Computed values

Within a dielectric-dependent hybrid + spin-orbit coupling, LaLuO3/LaScO3 on LaInO3(001) is found to have a hole barrier from LaLuO3 into LaScO3 of 0.278 eV, a calculated bandgap of LaLuO3 of 6.608 eV and a calculated bandgap of LaScO3 of 6.049 eV.

Within r²SCAN with HSE06 band edges, the Pb/InP(100) metal-semiconductor junction (remark: this method failed a lab check: a barrier's change between two contacts on one III–V crystal; this method failed a lab check: a barrier's change between two nitrides or other such compounds on Si or Ge) is found to have a Schottky barrier to the conduction band of 0.59 eV and a Schottky barrier to the valence band of 0.75 eV.

R-3m Bi2Te3(0001) on Pnma Sb2Se3(101) was studied in r²SCAN+rVV10, where its work of separation equals 0.19 J m-2, its minimum interfacial distance equals 3.40 Å and its interfacial dipole equals 0.05 eV.

NdAlO3(11-20) deposited on ferroelectric orthorhombic HfO2(110) was studied in r²SCAN+rVV10, where its work of separation equals 2.65 J m-2, its minimum interfacial distance equals 1.92 Å and its interfacial dipole equals 1.99 eV.